Calculated properties

* clean TiN(100) surface, reaction [C6H6N]* + RuCpEt(CO)2 → Et* + [C6H6N]Ru(C5H5)(CO)2 (RuCpEt(CO)2 = dicarbonyl(cyclopentadienyl)(ethyl)ruthenium) at a full inhibitor layer of aniline (bound by aniline → C6H6N* + ½ H2; 4.5 per nm²), surface cell area 1.78 nm², p = 10 Pa: transition-state theory on optB88-vdW//r²SCAN+rVV10 (remark: not checked against measurements; from a constrained structure, not a true saddle; with estimated vibrations) log10 of the rate constant of the reaction from the adsorbed state in s⁻¹ (250 °C) -47.6